tetragonal GeO₂, O monovacancy adjacent to a N-for-O substitution
functional: HSE
E_b for E_F = E_v + E_g/2 (energy cost of separating the pair): 1.06 eV
E_b for n-type limit, E_F = E_c (energy cost of separating the pair): 0.38 eV
E_b for neutral pair from neutral constituents (energy cost of separating the pair): 0.95 eV

trigonal Ra₂SrSe₃ (P-3m1), Er-for-Sr substitution
functional: r2SCAN+rVV10 with HSE06 band edges
remark: 4f levels left out
(+1/0) donor level above the valence band: 2.92 eV
(+1/0) donor level below the conduction band: 0.04 eV

(10-11)-oriented rhombohedral Mg₄PdAu₃ surface (R-3m), top layer Au, then Mg, Au, Mg and Pd and, on the other side, top layer Mg, then Au, Mg and Pd
functional: r²SCAN
mean E_surf: 1.22 J/m^2
average isotropic surface stress (positive = tensile): 1.0 N/m

(101)-oriented chalcopyrite Ga₂SbAs surface, top layer half a plane of Sb, then Ga, from the bulk band edges
functional: r2SCAN+rVV10
ionisation energy: 4.56 eV

antiferrodistortive SrTiO₃, Sc-for-Ti substitution
functional: HSE
remark: sensitive to the host's soft mode; the perfect host can distort, which the reference lacks
μ_spin(q = -1): 0 μB

orthorhombic BaSiN₂ (Cmce), O-for-N substitution, site 8f at 0 0.1 0.42
functional: r2SCAN with HSE06 band edges
(+1/-1) transition level above the valence band: 3.18 eV
(+1/-1) transition level below the conduction band: 0.94 eV

tetragonal InAlP₂ (I-42d), In monovacancy, in the growth that favours it most
functional: r2SCAN with HSE06 band edges
remark: further charges may be stable
defect formation energy with E_F halfway between the VBM and CBM: 3.59 eV

MgP2O6 (C2/c), neutral P vacancy, site 8f at 0.2 0.01 0.7, P-rich
functional: r²SCAN
unrelaxed formation energy E_f: 15.98 eV
change in net magnetic moment: 1 μB